First-principles data

With LDA, we obtain for a Janus monolayer of SnS-type PbSnSe2 with the SnSe half above and the PbSe half below (nonpolar reference, at the polar phase's lattice) (remark: not checked against measurements; it has no polar well) an energy relative to the polar phase of 0.01 meV per 4-atom cell.
With HSE06 ΔSCF, we obtain for an O atom (bonded to 2 Si at 1.64 to 1.65 Å with an angle of 136°; 3.5 Å from the defect's centre; 0.2 Å into the amorphous SiO2 from the interface) at a Si dangling bond (backed by three Si, a centre of the Pb family) (charge -1; 0.8 Å into the Si from the interface) in a stack of SiO2-covered Si(001) (remark: atoms' shifts narrowly missed their lab check; one small model of the interface) a change in the same atom's O 1s binding energy on introducing the defect of -0.77 eV.